PdGe2 (space group #205) by r2SCAN+rVV10 -> atomic volume 18.4 Å³ per atom
NbW2B (space group #63), (1 5 1) slab by r2SCAN -> electron work function 3.99 eV